First-principles data

MgFe₃(PO₄)₃ (#1) was studied in r2SCAN+U, where its electron effective mass m* equals 36.00 m₀.